crystal & functional & remark & thermochemical threshold E$_{th}$(0 K) [eV] \\
\hline
gas-phase dissociative electron attachment e⁻ + LaMe → La⁻ + CH3 & CCSD(T)//ωB97X-D3(BJ) & not checked against measurements; an atom's spin-orbit lowering may be too small & 2.26 \\
the gas-phase dissociative ionization e⁻ + AsO2(OH) → AsO(OH)⁺ + O + 2 e⁻ & r2SCAN-D4//ωB97X-D3(BJ) & not checked against measurements & 13.43 \\
TaCl$_{4}$(NH$_{3}$) + Cl⁺ + 2e⁻ channel in the electron ionization of gas-phase TaCl$_{5}$(NH$_{3}$) & r2SCAN-D4//ωB97X-D3(BJ) & not checked against measurements & 16.97 \\
dissociative attachment process e + ReO$_{2}$F → O + ReOF⁻ in the gas phase & CCSD(T)//ωB97X-D3(BJ) & not checked against measurements; some of this molecule's thresholds have a large triples correction & 4.64 \\
gas-phase dissociative ionization e⁻ + Si(OMe)2 → Si(OMe) + OCH3⁺ (rearranged) + 2 e⁻ & PBE0-D3(BJ)//ωB97X-D3(BJ) & not checked against measurements & 11.90 \\
the gas-phase dissociative ionization e⁻ + HfCl3(NMe2) → HfCl2(NMe2) + Cl⁺ + 2 e⁻ & B2GP-PLYP-D3(BJ)//ωB97X-D3(BJ) & not checked against measurements & 18.22 \\
the gas-phase dissociative ionization e⁻ + MgF(NH2) → MgF⁺ + NH2 + 2 e⁻ & r2SCAN-D4//ωB97X-D3(BJ) & not checked against measurements & 11.18 \\
NH$_{2}$⁻ formation from MoO(NH$_{2}$)$_{2}$ by gas-phase DEA with loss of neutral MoO(NH$_{2}$) & r2SCAN-D4//ωB97X-D3(BJ) & not checked against measurements; a ground state's spin is unsure & 2.88 \\